DFT results

[optB88-vdW//rev-vdW-DF2] the reaction CH3CH(CH3)NCHCH* → CH3C(CH3)NCHCH* + H* on Si-terminated NiSi2(111) (remark: the same calculation in rev-vdW-DF2 missed its lab check): activation barrier relative to the adsorbed reactant = 1.43 eV